DFT results

| Crystal | Space group | Case | Functional | Remark | Electron band mass [m0] |
|---|---|---|---|---|---|
| ZrSnSiGeO8 | I-4m2, #119 | - | TASK | - | 0.51 |
| Ir4SbAs3S4 | R3, #146 | - | LDA | - | 0.65 |
| Fr3OI | P6_3/mmc, #194 | - | HSE06 | - | 0.27 |
| WSSe | Pmma, #51 | atomically thin sheet, 1L | r2SCAN+D3(BJ) | - | 0.35 |
| SrSbS2I | P2_1/m, #11 | - | HSE06 | - | 0.33 |
| WMo2Se3Te3 | Cm, #8 | atomically thin sheet, 2 ML | r2SCAN+rVV10 | doubtful | 0.51 |
| Na3HClF | C2/m, #12 | - | HSEsol | - | 0.50 |
| HfZr2SnO8 | P-42m, #111 | - | WC | - | 1.01 |
| S | C2/c | - | HSE06+D3(BJ) | - | 0.42 |
| Cd2Mg5ZnTe8 | Amm2, #38 | - | PBEsol | - | 0.14 |
| Ba3Sr5Bi8O20 | Pm, #6 | - | r2SCAN | - | 0.58 |
| Cs2AgCoCl6 | P-3m1 | - | r2SCAN | doubtful | 2.37 |
| Cs2SrMnBr6 | P-3m1, #164 | - | PBEsol | - | 2.05 |
| BaPdTe | I41md | - | BEEF-vdW | - | 0.13 |
| Al4PAsSb2 | P3m1, #156 | - | optB88-vdW | - | 0.21 |
| MgCd2ZnTe2S2 | Cmm2, #35 | - | PBEsol | - | 0.12 |